{"compound": "AcTcO4F2", "space_group": "P1, #1", "method": "r2SCAN", "oxygen 2p occupation number per atom": 4.6, "normalized first moment of the occupied O 2p projected density of states about the VBM [eV]": -1.68, "fluorine 2p occupation number per atom": 5.6, "normalized first moment of the occupied F 2p projected density of states about the VBM [eV]": -1.15}
{"compound": "NSe2Cl3", "space_group": "P2_1/c, #14", "method": "r2SCAN+rVV10", "volume [Å³ per atom]": 25}
{"compound": "Mg2ZrCu9", "space_group": "R-3m", "method": "r2SCAN", "Im ε_inter at ħω = 3 eV": 7.7, "Im ε_inter at ħω = 5 eV": 5.7}
{"compound": "Rb3NpPu3S8", "space_group": "R-3m, #166", "method": "r2SCAN+rVV10", "volume [Å³ per atom]": 30}
{"compound": "Zn2In2O5", "space_group": "R3m, #160", "method": "r2SCAN", "valence-band hole effective mass within the ab plane [m0]": 2.3, "hole effective mass along c [m0]": 17}
{"compound": "BiCr2TiO8", "space_group": "Cmmm, #65", "method": "r2SCAN+U", "remark": "metallic, and in good metals electrons carry most of the heat", "bulk modulus divided by modulus of rigidity": 2.10, "longitudinal speed of sound [km/s]": 7.37, "v_t [km/s]": 3.98, "average sound speed v_avg [km/s]": 4.44, "Debye temperature θ_D [K]": 597, "amorphous limit of the lattice thermal conductivity [W/m·K]": 1.7}
{"compound": "SrGe5", "space_group": "Imma, #74", "method": "r2SCAN", "Im ε_inter at ħω = 0.5 eV": 31, "Im ε_inter at ħω = 0.75 eV": 28, "Im ε_inter at ħω = 1 eV": 24, "Im ε_inter at ħω = 1.25 eV": 21, "Im ε_inter at ħω = 1.5 eV": 25, "Im ε_inter at ħω = 2 eV": 29}
{"compound": "FrZnF4", "space_group": "I4/mcm, #140", "method": "r2SCAN", "nearest-neighbour Zn–F distance [angstrom]": 1.83, "nearest-neighbour Fr–F distance [angstrom]": 3.13}
{"compound": "CaCuGa", "space_group": "Pnma", "method": "r2SCAN", "spectral width of the hyperbolic regime [eV]": 0.00, "average interband dielectric loss factor ε″ over the 800–2500 nm band": 36}
{"compound": "Ba2Pd7In12", "space_group": "P-6", "method": "r2SCAN", "formation energy [eV/atom]": -0.6}
{"compound": "BaBAsO5", "space_group": "P3_121, #152", "method": "GW (G0W0 from r2SCAN)", "computed direct band gap [eV]": 7.24, "Z(VBM)": 0.81, "quasiparticle weight at the conduction band minimum": 0.85, "computed band gap in the presence of spin-orbit coupling [eV]": 7.24, "computed minimum vertical band gap in the presence of SOC [eV]": 7.24}
{"compound": "Ca3Y5Se8", "space_group": "R-3m, #166", "method": "r2SCAN", "Drude plasma energy ħΩ_p [eV]": 4.13, "rms electron group velocity at E_F [×10⁵ m/s]": 6.50, "figure of merit ρ_0λ [×10⁻¹⁶ Ω m²]": 19.9, "minimum plasma energy ħω_p [eV]": 3.83, "maximum plasma energy ħω_p [eV]": 4.28, "resistivity–mean free path product along the best axis [×10⁻¹⁶ Ω m²]": 18.7}
{"compound": "ScNi2Al3", "space_group": "P6/mmm", "method": "r2SCAN", "EFG tensor eigenvalue V_zz for Ni [×10²¹ V/m²]": 0.80, "asymmetry parameter η of the Ni EFG tensor": 0.30, "size of the Ni NMR quadrupolar coupling C_Q [MHz]": 3.12, "highest Ni NQR frequency [MHz]": 1.58}
{"compound": "Ba4RhIr2O10", "space_group": "Cmc21", "method": "r2SCAN", "bulk elastic modulus [GPa]": 106}
{"compound": "CaCo2Ge2", "space_group": "P4/nmm, #129", "method": "r2SCAN", "average net Bader charge per Ca atom [e]": 1.39, "average net Bader charge per Co atom [e]": -0.32, "average net Bader charge per Ge atom [e]": -0.38}
{"compound": "Hf2Co2In", "space_group": "Immm, #71", "method": "r2SCAN", "computed band gap in the presence of spin-orbit coupling [eV]": 0.00}
{"compound": "ordered Hg0.2Cd0.8S", "space_group": "R3m, #160", "method": "r2SCAN+rVV10", "valence-band hole effective mass within the ab plane [m0]": 0.71, "hole effective mass along c [m0]": 29}
{"compound": "Na2Pb3ThS6", "space_group": "C2/m", "method": "HSE06", "computed electronic band gap [eV]": 2.7}
{"compound": "Y2Cu2O5", "space_group": "Pnma, #62", "method": "r2SCAN shifted to the HSE06 gap", "computed onset–gap separation (E_onset − E_gap) [eV]": 0.11, "absorption threshold for vertical transitions at α = 10 μm⁻¹ [eV]": 2.53, "direct-transition absorption coefficient α(589 nm) [per μm]": 0.00, "theoretical maximum power conversion efficiency of a 0.5 μm thick solar cell from direct absorption [%]": 12.1}
{"compound": "Ca3TaO6", "space_group": "C2/m, #12", "method": "r2SCAN", "density of states at the Fermi energy including spin-orbit interaction [per eV per atom]": 0.14, "spin-orbit-corrected cohesive energy E_coh [eV/atom]": 6.11}
{"compound": "InGa2Te3", "space_group": "C2/m, #12", "method": "r2SCAN+rVV10", "in-plane electron mass [m0]": 0.29, "electron DOS mass m_de [m0]": 0.57, "CB effective density of states at 300 K [cm⁻³]": 1.1e+19, "energy separation to the next conduction band [eV]": 0.02, "effective hole mass [m0]": 0.60, "in-plane hole mass [m0]": 0.71}
{"compound": "Ca2Ni4IrSb3", "space_group": "P-4m2, #115", "method": "r2SCAN", "ρ [g/cm³]": 7.84, "hydrostatic bulk modulus [GPa]": 100}
{"compound": "HgHfF6", "space_group": "R-3, #148", "method": "r2SCAN shifted to the HSE06 gap", "refractive index in the long-wavelength limit": 1.53, "ε_∞": 2.34, "refractive index at 589 nm": 1.54, "optical birefringence (λ → ∞)": 0.017, "birefringence Δn at 589 nm": 0.019, "Abbe coefficient": 62}
{"compound": "NpFe", "space_group": "Fd-3m, #227", "method": "r2SCAN", "average net Bader charge per Np atom [e]": 0.24, "average net Bader charge per Fe atom [e]": -0.24}